Simulation summary

## monoclinic VKS2O8 (C2/m)
r2SCAN+D3(BJ) results
maximum spin magnetic moment on a single atom: 1.665 μ_B

## rhombohedral Rh2BaSb (R-3m), (11-20) slab, 9.0 Å thick layer
PET-OMat-S (machine-learned potential) results
surface energy σ: 0.89 J/m^2